{"formula": "zincblende GaAs", "sg": "F-43m", "case": "Ta interstitial, charge +1, spin 1, about C3v symmetry, nucleus: As with 4 Ga at 2.45 to 2.59 Å and 1 Ta at 2.89 Å, 2.89 Å from the atom with the most spin, mean of 3 alike", "xc": "hybrid DFT (HSE06)", "remark": "the isotropic part lacks core polarization; in a test radical the isotropic part was over 25% off the all-electron value", "isotropic ⁷⁵As hyperfine coupling a [MHz]": -15.5, "axial ⁷⁵As hyperfine coupling b (A∥ = a + 2b) [MHz]": 7.58}